| Formula | System | Method | Remark | Result |
|---|---|---|---|---|
| Si-doped tetragonal Hf₀.₅Zr₀.₅O₂ (P42/nmc) with 6.25% of the cation sites substituted | epitaxially strained to the (111) plane of the polar phase at 0% biaxial strain, in its own lowest-energy orientation, single Hf₁₅Zr₁₅Si₂O₆₄ SQS | r2SCAN+rVV10 | the tetragonal cell is distorted, and is tetragonal only on average | effective coordination number around O 2.9; average bond distance of O to its bonded neighbors 2.070 Å |
| low quartz (SiO₂) | B_Si defect, charge +1, spin 1, about C2 symmetry, nucleus: B with 4 O at 1.41 to 1.47 Å, part of the defect, 1.47 Å from the atom with the most spin | hybrid DFT (HSE06) | a lower, rearranged state exists; HSE06, which gave the structure, may spread the hole too far; in a test radical the isotropic part was over 25% off the all-electron value | A(¹¹B) principal value (smallest in magnitude) -16.0 MHz; principal ¹¹B hyperfine coupling constant with the second-largest absolute value -18.7 MHz; largest-magnitude principal value of A(¹¹B) -19.7 MHz; core spin-polarisation contribution to the ¹¹B Fermi contact term 2.04 MHz |
| gas-phase dissociative ionization e⁻ + acac → CH3C(O)CHCO⁺ + CH3 + 2 e⁻ | parent molecule: the neutral radical of the acetylacetonato ligand | B2GP-PLYP-D3(BJ)//ωB97X-D3(BJ) | not checked against measurements | thermodynamic threshold energy at 0 K 10.59 eV |
| TiN(001)/monoclinic HfO₂(010)/TiN(001) capacitor with excess oxygen (7.5 atoms/nm²) | F on O's site (1.6 Å into the monoclinic HfO2(010) from the electrode's outer plane; nearest its centre are F at 0.0 Å, Ti at 2.0 Å and Hf at 2.0 Å) in a stack | PBEsol on r2SCAN geometries | atoms' shifts narrowly missed their lab check; one small model of the interface | O 1s ΔBE due to the defect (initial state, single atom, r = 2.8 Å from the defect centre) 0.01 eV; N 1s ΔBE due to the defect (initial state, single atom, r = 2.8 Å from the defect centre) 0.09 eV; N 1s ΔBE due to the defect (initial state, single atom, r = 2.9 Å from the defect centre) 0.11 eV; O 1s ΔBE due to the defect (initial state, single atom, r = 2.9 Å from the defect centre) 0.04 eV; Ti 2p ΔBE due to the defect (initial state, single atom, r = 3.0 Å from the defect centre) 0.01 eV; O 1s ΔBE due to the defect (initial state, single atom, r = 3.1 Å from the defect centre) 0.03 eV |
| H-terminated Si(100)-(2×1) (one H per dimer atom) | etch step (*O)(*Si)(*SiH)SiF + HF(g) → (*Si)(*SiH)SiF2···*OH (HF adding across the Si-O back bond; O inserted in one of its back bonds), lateral cell size: 1.18 nm² | HSE06-D3(BJ)//r2SCAN+rVV10 with a CCSD(T) cluster correction | r2SCAN+rVV10 missed its lab check on barriers | energy barrier from the adsorbed reactants to the transition state 1.33 eV; ΔETS vs. isolated reactants 0.99 eV; reverse barrier height 0.40 eV |
| the Σ9 (221)[1-10] symmetric tilt grain boundary in rock-salt TaC | - | LAK + Landauer transport | the same calculation in r2SCAN missed its lab check on pure metals' clean boundaries | Sharvin-corrected specific resistance 1.35 fΩ m²; mean reflection coefficient for electrons 60.3 %; areal Landauer conductance 0.4468 ×10¹⁵ S/m² |
| Ru(0001) (clean surface) | reaction [C6H5N]H* + Ta(NMe2)5 → [C6H5N]Ta(NMe2)4* + HNMe2 (Ta(NMe2)5 = pentakis(dimethylamido)tantalum) at a full inhibitor layer of aniline (bound by aniline → C6H6N* + ½ H2; 1.9 per nm²), surface cell area 1.57 nm², p = 10 Pa | transition-state theory on optB88-vdW//r2SCAN+rVV10 | not checked against measurements; with estimated vibrations | log10 of the net rate per site in s⁻¹ at 150 °C, for this reaction in the absence of competing ones -4.6; log10 of the net rate per site in s⁻¹ at 250 °C, for this reaction in the absence of competing ones -5.0; log10 of the net rate per site in s⁻¹ at 350 °C, for this reaction in the absence of competing ones -5.3 |
| a stack of amorphous HfO2 between TaN(001) electrodes | interface 1 | DFT (r2SCAN) | one small model of the interface; the same calculation in HSE06 failed its lab check | electron Schottky barrier height at the metal/oxide interface 0.92 eV |
| elementary step cyclo[CH₂CH₂CH₂CH₂CH₂CH₂CH₂CH₂]* → cyclo[CH₂CH₂CH₂CH₂CH₂CH₂CH₂CH]* + H* on the Rh(211) surface | - | harmonic transition-state theory on r2SCAN+rVV10//rev-vdW-DF2 | the same calculation in rev-vdW-DF2 missed its lab check on barriers; the slab's lower magnetic state isn't used | log10 of the rate constant of the forward reaction in s⁻¹ at 200 °C 8.9; log10 of the rate constant of the forward reaction in s⁻¹ at 300 °C 9.6; log10 of the rate constant of the forward reaction in s⁻¹ at 400 °C 10.1; 300 °C reverse rate constant per site at unit coverages, log10(k/s⁻¹) 6.4; log10 of the reactive sticking coefficient at 300 °C 0.0 |
| the gas-phase insertion HfCl4 + SiCl2 → Hf(SiCl3)Cl3 | - | collision-limit rate theory on PW6B95-D3(BJ)//ωB97X-D3(BJ) | the same calculation in ωB97M-V missed its lab check on rates; no saddle was found, and the real rate may be far lower; may be far slower at low pressure; the bond is only partly broken in the product | log10 rate constant (upper bound, cm3 molecule-1 s-1, 100 °C, high-P limit) -9.7; log10 rate constant (upper bound, cm3 molecule-1 s-1, 200 °C, high-P limit) -10.1; log10 rate constant (upper bound, cm3 molecule-1 s-1, 300 °C, high-P limit) -10.7; log10 rate constant (upper bound, cm3 molecule-1 s-1, 400 °C, high-P limit) -11.1 |
| amorphous In-Ga-Zn oxide (In:Ga:Zn = 10:1:1) | nearest metal to an H on metal at interstitial H (charge -1) | HSE06 ΔSCF on r2SCAN geometries | not checked against measurements; a learned potential made the glass; some sites include a lasting rearrangement of the glass; most sites probably have a lower form | 1σ width of the In 3d core-level shift (CLS) distribution for the 14 sites where that species is In 0.24 eV |
| monoclinic ZrO₂ | Ir_Zr defect | r2SCAN with HSE06 band edges | the carriers may be the host's own; a charge may not be stable | highest stable defect charge state 3 e |
| amorphous TiO₂ surface with an OH density of 4.1 nm⁻² | reaction MoCl5 → MoCl4* + Cl* at a full inhibitor layer of 3-hexyne (bound by hexyne + H* → C6H11*; 2.7 per nm²), less one molecule per cell,, 1.46 nm² periodic slab model | HSE06-D3(BJ)//r2SCAN+rVV10 | not checked against measurements; an unconfirmed saddle; one patch of a glass that a learned potential made | saddle-point energy relative to the isolated reactants -1.35 eV; Ea from the adsorbed state 0.09 eV; increase in TS energy caused by the inhibitor, relative to the uninhibited surface, each at its best site 0.22 eV |
| benzene adsorbed on bare Ir(111) | molecular adsorbate, areal density 0.98 nm⁻² | vdW-DF2 | the same calculation in r2SCAN+rVV10 missed its lab check | ΔE_ads (negative means binding) -0.26 eV |
| perovskite SrTiO3 with 2 La for Sr and 2 Sc for Ti in 8 formula units | one quasi-random cell, stress-free, space group Cc, pseudocubic axes a ≤ b ≤ c | DFT (LDA) | the same calculation in PBEsol on the r2SCAN+rVV10 structure missed its lab check; its symmetry isn't settled | ε∞ along a 5.75; bb component of the electronic dielectric tensor 5.75; ε^∞_cc 5.79 |
| reduced-density amorphous InGaZnO₄ (ρ = 5.24 g cm⁻³) | In atom (bonded to 5 O; 3.09 Å from the defect) at interstitial H (charge -1; as a hydroxyl; nearest metals In at 2.5 Å, In at 2.7 Å, Zn at 2.8 Å, In at 2.8 Å and In at 3.1 Å) | LAK on r2SCAN geometries | such values missed their lab check, which had only other elements; a learned potential made the glass; metals trap two of the electrons, and in HSE06 such forms are almost never as stable as charge +1; includes a lasting rearrangement of the glass | C_Q(¹¹⁵In) 210 MHz |